| Compound | Space group | Case | Functional | Remark | Result |
|---|---|---|---|---|---|
| orthorhombic Sr₃Al₂SnGe (100) | #44 | 6.5 Å thick | r2SCAN+D3(BJ)-ATM | - | density of states within about 0.2 eV of the Fermi level 0.606 states/eV per atom |
| LaNbO4 | I41/a | Re substituting for Nb, 1 in 8 | HSE06 | - | calculated gap between filled and empty levels 2.437 eV; net spin moment of the cell 2 μB; largest spin moment on one atom 0.977 μB |
| Pd₅SnTe₂ | - | Pd_Sn⁰ center in a sheet, 32-atom simulation cell | PBEsol | - | work function 4.42 eV |
| MgSnGeO3 | Cm | - | SevenNet-l3i5 (machine-learned potential) | doubtful: it relaxed to a cell whose proportions differ from the given one's by over 8% | highest zone-centre vibration of the computed cell 556.4 cm⁻¹ |
| hexagonal HfV₂B₆ (101̄0) | #191 | 9.1 Å thick | PBEsol | - | work function 5.38 eV |
| tetragonal FePt₂Zn (110) | #123 | 7.8 Å thick | WC | doubtful | spin polarisation near the Fermi level -55.06 % |
| monoclinic TaMoS₂Te₂ | #6 | sheet, 3-layer-thick film | r2SCAN+rVV10 | - | density of states within about 0.2 eV of the Fermi level 0.579 states/eV per atom |
| CrWN2 | Cm | Cu substituting for Cr, 1 in 8 | HSE06 | doubtful: it includes the strain energy of another functional's geometry | substitution energy 0.42 eV |
| ZrReS4 | C2/m | sheet, 2 layers | HSE06 | - | calculated smallest direct gap 0.391 eV |
| orthorhombic Si₄C₃Ge | #26 | - | LDA | - | calculated smallest direct gap 0.540 eV |
| δ-FeAl₃Si₂ | #60 | Bi_Si center, 1/8 substitution | LDA | - | substitution energy 1.82 eV |
| monoclinic Ge₃Te₄ | #12 | - | PBEsol | - | volume 27.0 Å³/atom |
| La3YO6 | R-3 | Ca substituting for La, 1 in 12 | r2SCAN | - | net spin moment of the cell 1 μB; largest spin moment on one atom 0.107 μB |
| orthorhombic LaNi₂SbN | #63 | - | PBEsol | - | bulk modulus 133 GPa |
| monoclinic Na₂MnTiS₄ | #10 | - | r2SCAN | - | lattice constant a 6.413 Å; lattice constant b 3.599 Å; lattice constant c 6.842 Å |
| trigonal MgYAu₂Zn₂ (112̄0) | #164 | 6.7 Å thick | HSEsol | - | work function 4.17 eV |
| tetragonal HfTiNi₂Cu₂In₂ | #115 | Ti_Hf⁰ center, 32-atom simulation cell | r2SCAN+rVV10 | - | density of states within about 0.4 eV of the Fermi level 0.468 states/eV per atom |
| trigonal TaAlN₂ (112̄0) | #156 | 4.7 Å thick | PBEsol | - | mean distance to the nearest neighbour 1.869 Å; distance between the film's outermost nuclei 3.181 Å; shortest distance between two atoms 1.811 Å |
| rhombohedral Ti₂Mo₃ | #166 | - | BEEF-vdW | doubtful: it includes the strain energy of another functional's geometry | formation energy -0.14 eV/atom |
| orthorhombic ZrRhGe (010) | #62 | 8.0 Å thick | r2SCAN | - | surface energy 2.17 J/m2 |
| hexagonal CoSn (101̄0) | #194 | 6.7 Å thick | LDA | - | density of states within about 0.2 eV of the Fermi level 1.000 states/eV per atom |
| tetragonal Pt₂NiCu₅ | #115 | - | PBEsol | - | bulk modulus 206 GPa |
| triclinic Fe₂Co₅PtNi₄ | #2 | - | HSE06 | doubtful: it includes the strain energy of another functional's geometry | energy of mixing from FePt3Ni2 and FeCo3Ni2 in the P-1 structure -7.998 meV/atom |
| rhombohedral SrAg₂Zn | #166 | Cᵢ⁰ center, 32-atom simulation cell | HSE06 | - | density of states within about 0.4 eV of the Fermi level 0.392 states/eV per atom |
| tetragonal Fe₄CoPt₃ (100) | #139 | 9.4 Å thick | HISS | - | calculated band gap 0.00 eV |
| trigonal Hf₂TiCN₂ | #164 | Zr_Hf center, 1/8 substitution | PBEsol | - | substitution energy 0.20 eV |
| Ru5Co3 | P3m1 | - | r2SCAN | doubtful | volume 12.6 Å³/atom |
| Zr4Co3NiBi4 | P-43m | - | PBEsol | - | longitudinal speed of sound in a polycrystal 4.617 km/s; transverse speed of sound in a polycrystal 2.536 km/s; elastic Debye temperature 313.3 K |
| tetragonal Ga₄AlP₄As | #119 | Al_As⁰ center, 50-atom simulation cell | r2SCAN | - | mean outward shift of the defect site's first shell of neighbours 0.044 Å; largest shift of a host atom 0.125 Å |
| ScZnIn₂ | - | (001) film, film thickness ca. 7 Å, {0001} surface in the underlying hexagonal setting, Mg substitution at the outermost In positions | WC | - | work function 3.74 eV |
| wurtzite-stannite Cu₂HgSiSe₄ | - | Te_Hg center, 1/4 substitution | r2SCAN+D4 | doubtful: it includes the strain energy of another functional's geometry | substitution energy 1.90 eV |
| Pb2CdSeTe2 | P3m1 | (11-20) surface, 6.6 Å film | BLYP | - | ionization potential 4.60 eV |